First-principles data

According to B3LYP-D4/C-PCM with no outer waters, the aqueous [Sc(H2O)7]³⁺ ion (capped octahedral, singlet) has a shortest Sc–OH2 bond length of 2.160 angstrom and a longest Sc–O(aqua) distance of 2.212 angstrom.
According to r2SCAN on r2SCAN+rVV10 geometries, an F atom (bonded to 2 W of the surface) of the adsorbed product of the step WF6 → WF5* + F* on clean W(110) surface (adsorbed at a surface density of 0.88 × 10¹⁴ per cm²) (remark: the product may have lower forms) has a Bader charge on F in the ground state of -0.72 e, a final-state Bader charge of F, including the core-hole charge of -0.06 e and a core-hole-induced increase in the adsorbate's Bader electron count (overestimates CT) of 0.40.
According to HSE06 on r2SCAN geometries, an O atom (bonded to 3 In and 1 Ga; 2.97 Å from the defect) at an O vacancy (charge 0; the missing O was bonded to 3 In and 1 Zn; nearest metals In at 1.3 Å, In at 2.1 Å, Zn at 2.2 Å, In at 2.9 Å and Ga at 3.0 Å) in amorphous InGaZnO4 (remark: such values missed their lab check; a learned potential made the glass) has a C_Q (e²qQ/h) of ¹⁷O of 3.40 MHz.
At the PBE0-D3(BJ)/SMD//B3LYP-D4 with 12 explicit outer waters level, the aqueous equilibrium [MoO2(C6H6O7)(OH)]⁻ ⇌ [MoO2(C6H5O7)(OH)]²⁻ + H⁺ (ligand, in any protonation state: citrate) (remark: the same calculation in ωB97M-V/SMD missed its lab check; the method's mean absolute error on like measurements is 2.2 log units) shows an acid dissociation exponent at 25 °C of 4.0.
According to HSE06 (relaxed in HSE06) + transition-state theory with r2SCAN prefactors, interstitial H in amorphous In-Ga-Zn oxide (In:Ga:Zn = 2:1:3) (162-atom sample no. 1) (remark: a learned potential made the glass; the activation energy is too high, to judge by measurements) has an activation energy Ea for diffusion of the defect with charge +1 between 100 and 400 °C of 1.36 eV and a lg(D0 / cm² s⁻¹), charge state +1, Arrhenius fit over 100–400 °C of -1.6.
According to HSE06 ΔSCF on r2SCAN geometries, a Zn atom (neighbours O at 1.87, 1.87 and 2.07 Å; H at 1.81 Å; nearest metal In at 2.93 Å; 1.81 Å from the defect) at an O vacancy holding one H (charge +1; as H on metal; the missing O was bonded to 3 In and 1 Zn; nearest metals Zn at 1.9 Å, In at 2.2 Å, In at 2.3 Å, In at 2.7 Å and Zn at 3.6 Å) in a-In–Ga–Zn–O with cation ratio In:Ga:Zn = 1:1:2 (remark: not checked against measurements; a learned potential made the glass; includes a lasting rearrangement of the glass; without the cell's charged background, about 0.2 eV higher per unit of positive charge) has a Zn 2p core-level binding energy shift relative to the Zn average in the defect-free film of 0.58 eV.
At the PBEsol on HSE06 geometries level, an N dangling bond (backed by two Si) (charge -1; 3.2 Å into the amorphous Si3N4 from the interface at the metal face (0001) of Al0.25Ga0.75N; nearest its centre are N at 0.0 Å, Si at 1.7 Å and Si at 1.7 Å) in a stack of Si3N4/Al0.25Ga0.75N system (polar Al0.25Ga0.75N orientations) (remark: atoms' shifts narrowly missed their lab check; one small model of the interface; the defect has rebonded away from its first site) shows an initial-state shift in the 2p binding energy of one silicon atom caused by the defect centered 3.5 Å away of -0.22 eV.
According to transition-state theory on ωB97M-V//r2SCAN+rVV10, the etch step (*Si)SiH2Cl + HF(g) → *SiH + SiH2ClF(g) (HF breaking the last Si-Si back bond) on Si(111), with one H on each top Si atom (1.15 nm² cell) (remark: r2SCAN+rVV10 missed its lab check on barriers) has a log10 of the rate in s⁻¹ at which a free site reacts over the barrier with the gas at 1 Torr, 25 °C of -21.2, a log10 of the rate in s⁻¹ at which a free site reacts over the barrier with the gas at 1 Torr, 250 °C of -11.0, a log10 of the rate in s⁻¹ at which a free site reacts over the barrier with the gas at 1 Torr, 600 °C of -5.5, a log10 k (k in s⁻¹) at 25 °C, starting from the adsorbed state of -15.3 and a log10 k (k in s⁻¹) at 250 °C, starting from the adsorbed state of -3.8.
At the r2SCAN+rVV10 level, wurtzite ZnO with 25% Mg on the cation sublattice (cell and ions relaxed to zero stress, single Zn36Mg12O48 SQS cell) (remark: not checked against measurements) shows a kt^2 of 11.4 %.
According to HSE, a pair made of a Mg atom occupying a Si lattice site and H at an interstitial site in beta-silicon nitride (#176) (charge 0, spin 1/2, about Cs symmetry, nucleus: Mg with 4 N at 1.92 to 2.07 Å and 1 H at 2.12 Å, part of the defect, 1.94 Å from the atom with the most spin) (remark: the isotropic part lacks core polarization) has a magnesium-25 hyperfine interaction along the principal axis of weakest coupling of 3.22 MHz, a ²⁵Mg principal hyperfine coupling constant of intermediate magnitude of 3.56 MHz and a magnesium-25 hyperfine interaction along the principal axis of strongest coupling of 3.81 MHz.
According to HSE06 on r2SCAN geometries, an O atom (neighbours Zn at 1.96 Å (which has 4 O), Zn at 2.04 Å (5 O), Zn at 2.06 Å (4 O), Zn at 2.09 Å (4 O), In at 2.63 Å (5 O); 3.93 Å from the defect) at an O vacancy holding one H (charge -1; as H on metal; the missing O was bonded to 4 In; nearest metals In at 1.9 Å, In at 2.2 Å, In at 2.3 Å, In at 2.7 Å and Zn at 2.9 Å) in amorphous In-Zn oxide (In:Zn = 1:2) (remark: such values missed their lab check; a learned potential made the glass; it may ionize in a larger cell; metals trap two of the electrons, and in HSE06 such forms are almost never as stable as charge +1) has a C_Q (e²qQ/h) of ¹⁷O of 3.24 MHz and a quadrupolar asymmetry of 0.79.
At the r²SCAN level, LaOsSi3 (I4mm) shows a lattice parameter a of 4.285 angstrom and a lattice constant c of 9.999 angstrom.
According to ωB97M-V//ωB97X-D3(BJ), the gas-phase oxidative addition Ru(acac)2(CO) + HCl → RuH(acac)2Cl(CO) (acac: acetylacetonate) has a transmission coefficient κ (Eckart tunneling, highest TS, 100 °C) of 1, a transmission coefficient κ (Eckart tunneling, highest TS, 200 °C) of 1, a transmission coefficient κ (Eckart tunneling, highest TS, 300 °C) of 1 and a transmission coefficient κ (Eckart tunneling, highest TS, 400 °C) of 1.
According to r2SCAN with semicore states, a Zn atom (bonded to 4 O at 1.92 to 2.01 Å) in amorphous In-Zn-O with In:Zn = 1:5 (quenched sample no. 2, free of defects) (remark: such values missed their lab check; a learned potential made the glass) has a QCC C_Q for Zn-67 of -9.7 MHz.
According to harmonic transition-state theory on RPBE//rev-vdW-DF2, the elementary step AlF2I* → AlFI* + F* at the Al/Co-terminated (110) surface of CoAl has a log₁₀ of the surface reaction probability per collision from the gas phase at 300 °C of -1.0.
At the rev-vdW-DF2 level, *HCHO → *CH2 + *O on theta-CuAl2(001) (Al-terminated) (remark: this method missed its lab check) shows an activation barrier relative to the adsorbed reactant of 0.67 eV and a TS energy vs. gas-phase reactant of -1.87 eV.